1. diamond-cubic Ge (Fd-3m), Nb on Ge's site: DD-RSH-CAM (remark: an unsure finite-size correction; a charge may not be stable; this method missed its lab check on levels) ZPL for capture of a valence-band hole (initial charge state -1) 0.37 eV
2. Ni₃Si (Pm3̄m, no. 221), Siᵢ defect: r2SCAN (remark: this method missed its lab check on diffusion in compounds; its lowest form is Si on Ni's site plus Ni interstitial; uses lower magnetic states in which it wasn't relaxed) Em 0.36 eV, diffusion activation energy Q, E_f + Em, stoichiometric composition at 300 °C 4.49 eV, activated-state energy for the defect jump, measured from the unreconstructed structure 0.18 eV
3. amorphous Ta₂O₅ with 4.7 OH/nm², reaction BuSH → SBu* + H* (by S-H scission; BuSH = butanethiol), 1.27 nm² supercell, gas pressure 10 Pa: transition-state theory on HSE06-D3(BJ)//r²SCAN+rVV10 (remark: r2SCAN+rVV10 missed its lab check on sticking probabilities; one patch of a glass that a learned potential made; the product can fall back, so it assumes a further step that takes 1 s; the slab has a lower form; with estimated vibrations) log10(net TOF / s⁻¹) at 150 °C, without competing reactions -6.0, log10(net TOF / s⁻¹) at 250 °C, without competing reactions -6.7, log10(net TOF / s⁻¹) at 350 °C, without competing reactions -8.0, log10(net TOF / s⁻¹) at 450 °C, without competing reactions -8.9
4. isolated K atom on substrate-free 1H-MoSe₂ single layer with a through-thickness Se divacancy, one Se atom missing from each face at the same lateral site: r²SCAN+rVV10 (remark: not checked against measurements; the highest hop lies on one face, not in the crossing; assumes that the spin changes freely) Eb for penetration through the sheet, from the landing site 4.84 eV
5. NiCl2(10-14), reaction Ni* + 2 Cl* + 2 CH4(g) → Ni vacancy + Ni(CH3)2(g) + 2 HCl(g) at a top Ni atom (originally bonded to 5 Cl), 1.44 nm² cell: ωB97M-V//r²SCAN+rVV10 (remark: r2SCAN+rVV10 missed its lab check on which materials etch; another spin state is close in energy) overall reaction energy per atom removed 7.27 eV
6. amorphous SiO₂ with 4.1 OH/nm², reaction O-Si(OEt)3* + H2O → O-Si(OH)(OEt)2* + EtOH (co-reactant's ligand exchange; following O-H* + Si(OEt)4 → O-Si(OEt)3* + EtOH; the grafted Si is bonded to one O of the surface), surface cell area 1.45 nm²: RPBE//r²SCAN+rVV10 (remark: not checked against measurements; one patch of a glass that a learned potential made) adsorption energy before reaction (negative if bound) -0.04 eV, energy change on going from the separated reactants to the separated products -0.14 eV, E_rxn at the most stable site found (separated products vs. separated reactants) -0.33 eV, ΔE_rxn from the separated reactants to the adsorbed products, prior to desorption -0.02 eV, desorption energy of the gaseous product -0.12 eV
7. Cu(111) (clean surface), reaction MoCl5 → MoCl4* + Cl* at a full inhibitor layer of butylphosphonic acid (bound by BuPO3H2 → PC4H10O3* + ½ H2; 5.4 per nm²), 1.48 nm² surface unit cell: optB88-vdW//r²SCAN+rVV10 (remark: not checked against measurements; the inhibitors move aside, over an unknown barrier) reaction energy with the products still adsorbed, referenced to the separated reactants 1.36 eV
8. a-InGaZnO (In:Ga:Zn = 4:2:3), H atom (neighbours Zn at 1.74 Å (which has 3 O), Zn at 1.78 Å (3 O), In at 2.27 Å (4 O); nearest O at 2.60 and 2.77 Å) at an O vacancy holding one H (charge -1; as H on metal; the missing O was bonded to 2 In and 2 Zn; nearest metals Zn at 1.8 Å, Zn at 1.9 Å, In at 2.1 Å, In at 2.5 Å and Zn at 3.6 Å): r2SCAN (remark: such values missed their lab check, which had only other elements; a learned potential made the glass; it may ionize in a larger cell; metals trap two of the electrons, and in HSE06 such forms are almost never as stable as charge +1) ²H quadrupole coupling constant C_Q -0.036 MHz, electric-field-gradient (EFG) asymmetry η 0.88
9. Al-terminated Al₃Ti(110) with an adlayer of C atoms, 1.4 nm² surface supercell: r²SCAN+rVV10//rev-vdW-DF2 (remark: not checked against measurements; the surface itself rearranges) average formation energy per adsorbate at a coverage of 10.7 nm⁻², relative to gas-phase CH₄ and H₂ 1.90 eV, average formation energy per adsorbate at a coverage of 12.1 nm⁻², relative to gas-phase CH₄ and H₂ 1.89 eV, average formation energy per adsorbate at a coverage of 12.9 nm⁻², relative to gas-phase CH₄ and H₂ 1.90 eV
10. bare Ru(0001) slab, C atom (in C9H9O3Ru; bonded to 2 H and C, and to Ru of the surface) of the adsorbed product of the step Ru(dmbd)(CO)3 → C9H9O3Ru* + H* (Ru(dmbd)(CO)3 dissociates at a C-H bond of one of the diene's methyls; dmbd = 2,3-dimethylbutadiene), surface coverage 0.99 nm⁻²: PBEsol ΔSCF on r²SCAN+rVV10 geometries (remark: its lab check passed, but had no case like this; the product may have lower forms) C 1s XPS peak position on a Fermi-referenced binding-energy scale calibrated with one measured line 283.63 eV
11. one Zn atom on free-standing monolayer 1T-PtS2 with two S vacancies, one in each face and as close as they can be, where it lands: r²SCAN+rVV10 (remark: this method missed its lab check) distance from the sheet's mid-plane 1.36 Å
12. aqueous cleavage of the Si-O bond of Si(OPO(OH)2)(OSiH3)2-OSiH3 (a cluster model of SiO2) by water, pure water, 3 explicit water molecules added, via the associative pathway: PBE0-D3(BJ)/SMD//B3LYP-D4 (remark: this method missed its lab check) ΔG(separated reactants → reactant complex) at 25 °C -27.8 kJ mol⁻¹, G_rel of the 1st TS (forming Si–O bond, 25 °C, zero at separated reactants) 22.6 kJ mol⁻¹, free-energy difference at 25 °C (first intermediate, an adduct, minus separated reactants) 20.3 kJ mol⁻¹, G_rel of the 2nd TS (H transfer, 25 °C, reference: reactants at infinite separation) 21.6 kJ mol⁻¹, relative free energy at 25 °C of the adduct formed as the second intermediate, with the sum of the isolated reactants set to zero 18.5 kJ mol⁻¹, Int3 adduct free energy vs. free reactants (25 °C) 34.7 kJ mol⁻¹
13. rubidium–gold neutral-atom pair in isolation, head-on impact, CM-frame energies, lowest electronic state obtained: scalar-relativistic ωB97M-V (remark: not checked against measurements) minimum approach distance at an energy of 1000 eV 0.713 Å, minimum approach distance at an energy of 3000 eV 0.520 Å
14. gaseous GeH3(NHMe), name: (methylamino)germane: B2GP-PLYP-D3(BJ)//ωB97X-D3(BJ) (remark: not checked against measurements) IE_v 8.92 eV, ionization energy (adiabatic) 8.23 eV
15. ZrO₂:Ba (Pca2₁, 3.12% cation-site substitution, 1.56% of O sites vacant for charge balance), (111) film, -1% biaxial strain, Zr₃₁BaO₆₃ SQS cell, single domain, axis 1 = long axis, axis 3 ∥ P (fluorite reference): r²SCAN+rVV10 (remark: not checked against measurements) stress-form piezoelectric constant (e33) -1.94 C m⁻², stress-form piezoelectric constant (e31) -1.45 C m⁻², stress-form piezoelectric constant (e32) -2.16 C m⁻², stress-form piezoelectric constant (e15) -0.21 C m⁻², stress-form piezoelectric constant (e24) 0.65 C m⁻²
16. non-crystalline InGaZnO₄ formed by cooling at 270 kelvin per picosecond, O atom (bonded to 1 Ga and 3 Zn; 3.90 Å from the defect) at an O vacancy holding two H (charge 0; as two H on metals; the missing O was bonded to 2 In and 2 Ga; nearest metals Ga at 1.8 Å, In at 2.1 Å, Ga at 2.4 Å, In at 2.5 Å and In at 3.6 Å): r2SCAN (remark: not checked against measurements; a learned potential made the glass; with the core hole its sign may differ) O 1s BE shift (initial state only) vs. mean O BE of the defect-free film 0.38 eV, defect-induced initial-state shift in the O 1s binding energy of the same atom 0.01 eV